C6H6 adsorbed on methylated a-SiO$_2$ representing SiOCH, with surface densities of 2.8 nm⁻² for Si-CH$_3$ and 1.4 nm⁻² for OH (supercell area of 1.45 nm²) was studied in ωB97M-V//r²SCAN+rVV10 (remark: not checked against measurements; one patch of a glass that a learned potential made; the slab may have a lower form), where its molecular adsorption energy (negative if bound) equals -0.65 eV. Within r²SCAN, an O atom (bonded to 1 In and 2 Ga at 1.89 to 2.06 Å) in amorphous In-Ga-Zn-O (In:Ga:Zn = 4:1:1) (undefected host, quenched structure no. 2) (remark: such values missed their lab check; a learned potential made the glass; the sign means little, as η is near 1) is found to have a quadrupole coupling C_Q of ¹⁷O of -4.62 MHz and a field-gradient asymmetry η of 0.90. The $\mathrm{Os_{Si}}$ defect in 4H-SiC (#186) (most stable geometry for each charge state) was studied in HSE (remark: not checked against measurements), where its change in formation energy at a hydrostatic volume change of -1.5% (charge -1, Fermi level at the valence band top) equals 149 meV, its change in formation energy at a hydrostatic volume change of +1.5% (charge -1, Fermi level at the valence band top) equals -144 meV, its change in formation energy at -2% biaxial strain in the (001) plane (charge -1, Fermi level at the valence band top) equals 189 meV, its change in formation energy at +2% biaxial strain in the (001) plane (charge -1, Fermi level at the valence band top) equals -366 meV, its change in formation energy at -1% strain under uniaxial stress along [100] in the most favourable orientation (charge -1, Fermi level at the valence band top) equals -16 meV and its change in formation energy at +1% strain under uniaxial stress along [100] in the most favourable orientation (charge -1, Fermi level at the valence band top) equals -92 meV. The reaction SnH3* → SnH* + H2(g) (elimination from an adsorbed fragment; the group's H leaves with one of its own H atoms) at two bonded surface atoms (Si-SnH3 and Si-H) on otherwise H-saturated Si(110) (surface supercell of 1.25 nm²) was studied in r²SCAN+rVV10 (remark: the surface rearranged as it relaxed), where its H-H distance at the transition state (a bond that the reaction forms) equals 1.15 Å, its Sn-H distance at the transition state (a bond that the reaction breaks, shorter of two) equals 1.87 Å, its Sn-H distance at the transition state (a bond that the reaction breaks, longer of two) equals 1.97 Å and its lower bound on the transition state's imaginary frequency equals 1110 cm-1. Within transition-state theory on optB88-vdW//r²SCAN+rVV10, the reaction RuO4 → RuO3* + O* at a full inhibitor layer of methanethiol (bound by MeSH → CH3S* + ½ H2; 6.1 per nm²) on clean Cu(111) surface (lateral cell area 1.48 nm², under 10 Pa of gas) (remark: not checked against measurements; the adsorbed precursor is ionized, so this holds only at about one per cell; with estimated vibrations) is found to have a log10 of the net rate per site in s⁻¹, ignoring competing reactions (150 °C) of 3.8, a log10 of the net rate per site in s⁻¹, ignoring competing reactions (250 °C) of 0.9 and a log10 of the net rate per site in s⁻¹, ignoring competing reactions (350 °C) of -1.2. Within PBEsol on HSE06 geometries, the $\mathrm{Co_{Hf}}$ defect in monoclinic HfO$_2$ (#14) (charge 0, spin 5/2, about C1 symmetry, nucleus: O with 1 Co at 2.06 Å and 3 Hf at 2.12 to 2.22 Å, 2.06 Å from the atom with the most spin) (remark: a lower, rearranged state exists) is found to have an isotropic ¹⁷O hyperfine coupling a of -9.94 MHz, an axial ¹⁷O hyperfine coupling b (A∥ = a + 2b) of -2.94 MHz, a quadrupole coupling eQVzz/h of ¹⁷O of -1.92 MHz and a net spin on the atom (in its Voronoi cell) of 0.120 electrons. Within vdW-DF2, HNEtMe adsorbed on bare TiN(100) (coverage 0.86 per nm², intact) (remark: the same calculation in r2SCAN+rVV10 missed its lab check) is found to have an adsorption energy (negative if bound) of -0.93 eV. rutile IrO$_2$ (r2SCAN-optimized geometry) was studied in GGA-PBEsol, where its mean Fermi velocity equals 3.72 ×10⁵ m/s. Within a mean-field microkinetic model on optB88-vdW//rev-vdW-DF2 (worse than guessing on published processes), NiSi$_2$-on-NiSi$_2$(111) thermal ALD (Si termination, (TMEDA)NiCl$_2$ first, SiH$_2$I$_2$ second) (doses: 10 Pa for 2 s then 100 Pa for 10 s, with 5 s purges, tmeda: tetramethylethylenediamine) (remark: this model missed its lab check; growth from the precursor alone may be false; the model has no sink for the precursor's carbon, so any that stays limits growth; saturation is unsure, as dense layers rebuild the surface; no growth of NiSi2; that may be false, as this functional puts deposition too far uphill) is found to have a net Ni growth per cycle (200 °C) of 0.010 atoms/nm² and a net Si growth per cycle (200 °C) of 0.0050 atoms/nm². the gas-phase abstraction Ni(dmap)2 + OH → Ni(CH3N(CH3)CH2CH(CH2)O)(dmap) + H2O (dmap: 1-dimethylamino-2-propoxide) was studied in PBE0-D3(BJ)//ωB97X-D3(BJ) (remark: the same calculation in ωB97M-V missed its lab check on activation energies), where its activation enthalpy at 298 K (from separated reactants, doublet path) equals -33.9 kJ/mol. Within r²SCAN+rVV10, pseudomorphic Au on clean Ti-terminated TiN(111) (2-monolayer film) (remark: the slab's magnetism may be an artefact) is found to have a work function of 4.96 eV, a shortest distance from the first layer to substrate Ti of 2.76 Å, a Bader charge per atom of the first layer of -0.56 e, a magnitude of the top layer's Hirshfeld spin moment per atom of 0.00 μB and a top layer's d-band centre relative to the Fermi level of -3.57 eV. amorphous indium zinc oxide (1:5 In:Zn) with one O replaced by Cl (O site, first-shell Zn at 1.94, 1.94, 2.03 and 2.14 Å in the undefected cell) was studied in r²SCAN (remark: a learned potential made the glass; not checked against measurements; one site in one model; in a larger cell the conduction band may take its electrons; includes a lasting rearrangement of the glass), where its transition level below conduction band (+1/-1) equals -1.53 eV. CH$_3$C(O)$_2$CHC(CH$_3$)O* dissociation into CH$_3$C(CH)O* and CH$_3$C(O)O* on Ru(0001) was studied in RPBE//rev-vdW-DF2 (remark: not checked against measurements), where its reaction energy (each species adsorbed separately) equals -1.66 eV. one In atom on substrate-free monolayer 1H-WSe$_2$ with a W-centred vacancy complex that includes all six Se neighbours, three from each face (adatom at its binding site) was studied in r²SCAN+rVV10 (remark: this method missed its lab check), where its distance from the sheet's mid-plane equals 0.00 Å. SiCl-covered Si-terminated C54-TiSi$_2$(111) (A = 1.36 nm²) was studied in optB88-vdW//rev-vdW-DF2 (remark: not checked against measurements), where its mean formation energy per adsorbate (0.7 per nm², against SiH4(g), HCl(g) and H2(g)) equals -0.89 eV and its mean formation energy per adsorbate (7.3 per nm², against SiH4(g), HCl(g) and H2(g)) equals -1.16 eV. Within r²SCAN, a Zn atom (neighbours O at 1.83, 1.88 and 1.88 Å; nearest metal Zn at 2.95 Å; 2.43 Å from the defect) at an O vacancy (charge +2; the missing O was bonded to 2 In and 1 Zn; nearest metals Zn at 2.4 Å, Zn at 2.8 Å, In at 2.9 Å, Ga at 3.9 Å and Zn at 4.0 Å) in low-density amorphous InGaZnO$_4$ (4.75 g/cm³) (remark: not checked against measurements; a learned potential made the glass; includes a lasting rearrangement of the glass; without the cell's charged background, about 0.2 eV higher per unit of positive charge; with the core hole its sign may differ) is found to have an initial-state Zn 1s binding-energy shift (relative to its element's mean in the defect-free film) of 0.79 eV and an initial-state Zn 1s binding-energy shift (relative to the same atom without the defect) of 0.69 eV. Within scalar-relativistic LDA, the sodium–titanium neutral-atom pair in isolation (zero of energy at infinitely separated atoms, lowest electronic state obtained) (remark: not checked against measurements) is found to have an interaction energy (0.4 Å apart) of 1064.1 eV, an interaction energy (0.45 Å apart) of 758.9 eV, an interaction energy (0.5 Å apart) of 549.6 eV, an interaction energy (0.6 Å apart) of 307.1 eV, an interaction energy (0.7 Å apart) of 187.0 eV and an interaction energy (0.8 Å apart) of 122.4 eV. Within r²SCAN+rVV10, a surface Al atom (bonded to 5 O, and to F of the adsorbate; 5.5 Å below the adsorbate-free surface's top heavy atom) beside reacted HF (split into F (on Al) and H (on O)) on amorphous Al2O3 with 7.2 F per nm² (coverage 0.90 per nm²) (remark: one small patch, and a learned potential made the glass; the surface is metastable, as it has a lower form; other products may be lower) is found to have a shortest bond length Al-O of 1.81 Å, a longest bond length Al-O of 1.98 Å and a bond length Al-F (to the adsorbate) of 1.86 Å. Within RPA+rSE@PBEsol//r²SCAN+rVV10, HCl adsorbed on β-Si3N4(0001) with 6.0 NH2 and 6.0 NH per nm² (coverage 0.67 per nm², intact) (remark: not checked against measurements; at best metastable, as a reacted form is lower in r2SCAN+rVV10) is found to have an adsorption energy (negative if bound) of -0.13 eV. Within ωB97X-D3(BJ), gaseous PH(NMe2)⁺ (singlet, cation of: (dimethylamido)hydridophosphorus) is found to have a Hirshfeld charge on the P atom of 0.51 e, a Hirshfeld charge on the lone H on the central P of 0.05 e and a Hirshfeld charge on the dimethylamido ligand of 0.44 e. Br substituting for one W atom at a depth of 3.1 Å in Si-terminated tetragonal WSi2(112) (off-site relaxation of Br) was studied in BEEF-vdW on rescaled rev-vdW-DF2 geometries (remark: the same calculation in rev-vdW-DF2 missed its lab check on pure metals; metastable, as a structure with a displaced host atom lies over 1 eV lower), where its substitution energy (Br taken from gaseous HBr minus ½ H2, W returned to solid W) equals 6.01 eV. the dissociation of adsorbed CH$_2$NC into adsorbed CHNC and H on Co(0001) was studied in rev-vdW-DF2 (remark: not checked against measurements), where its reaction energy (each species adsorbed separately) equals 0.00 eV. Within HSE, Ce-doped ZrO$_2$ in the polar Pca2₁ phase, 12.5% of cation sites, with the dopants aggregated on neighbouring sites (Zr$_{28}$Ce$_4$O$_{64}$ cell at its equilibrium lattice parameters) is found to have a mean static permittivity (at fixed strain) of 27.8, a static permittivity along the long axis a (at fixed strain) of 22.8, a static permittivity along b (at fixed strain) of 29.1 and a static permittivity along the polar axis c (at fixed strain) of 31.5. Within r²SCAN+rVV10//rev-vdW-DF2, the dissociation of adsorbed IrH(PF$_3$) into adsorbed Ir(PF$_3$) and H on Ir(111) (remark: this method puts whole depositions too far uphill) is found to have a reaction energy (each species adsorbed separately) of 0.13 eV.